Calculated properties

formula & space group & system & functional & surface energy γ [J/m2] \\
\hline
tetragonal InPb4Te5(100) slab & I4/mmm, tetragonal & 6.8 Å thick & PET-MAD-S 1.6 (machine-learned potential) & 0.4 \\